O on As's site next to Si on As's site in zinc-blende GaAs (space group F-43m) (charge -1, spin 1/2, about C1 symmetry) was studied in PBEsol on HSE06 geometries (remark: this charge is never the stable one), where its total arsenic spin population equals 0.34 electrons, its total gallium spin population equals 0.57 electrons, its total oxygen spin population equals 0.08 electrons and its total silicon spin population equals 0.01 electrons.